Crystal, Symmetry, System, Theory, Remark, Result
vacuum-separated HfO₂ (111) slab containing 5 cation planes and constructed from the cubic structure (space group Fm-3m), -, 4 H₂O adsorbed on each surface per 44 Å² cell, r2SCAN+rVV10, "this method missed its lab check; the film left that phase as it relaxed, and what it became depends on the search; the bare film was held to its symmetry", adsorption energy per H₂O relative to the bare film (negative if favorable) -1.271 eV
monoclinic gallium sesquioxide, -, "Mn at the Ga position (MnGa), lowest-energy configuration for each charge state", hybrid DFT (HSE06), the supercell may bias an open shell's anisotropy; not checked against measurements, "algebraically smallest eigenvalue of Pij, the elastic dipole tensor, in the -1 charge state with EF at the valence-band edge (positive if the crystal expands) 7.3 eV; elastic dipole tensor, middle principal component, q = -1, EF at VBM, positive if the defect expands the lattice 8.0 eV; largest eigenvalue of the defect force-dipole tensor at charge -1, with the Fermi level at the valence band edge (positive when the defect expands the lattice) 9.2 eV"
disilicon dinitride oxide, Cmc2₁, "Al at the Si position adjacent to an O monovacancy (AlSi–VO), charge 0, spin 1/2, about C1 symmetry, nucleus: N with 3 Si at 1.71 to 1.74 Å, 1.71 Å from the atom with the most spin, the highest in isotropic coupling's size of 3 such", hybrid DFT (HSE06), this charge is never the stable one, ¹⁴N isotropic hyperfine coupling constant 23.1 MHz; axial part b of the ¹⁴N hyperfine interaction (A∥ = a_iso + 2b) 3.38 MHz; CQ(¹⁴N) -2.26 MHz; electric field gradient asymmetry parameter 0.20; net spin within the atom's Voronoi cell 0.066 electrons; integrated s spin density inside the atomic PAW sphere 0.008 electrons
the gas-phase oxygen transfer MoO2I2 + CO → MoOI2 + CO2, -, -, PBE0-D3(BJ)//ωB97X-D3(BJ), the same calculation in ωB97M-V missed its lab check on activation energies, activation enthalpy at 298 K relative to the separated reactants on the singlet surface 92.4 kJ/mol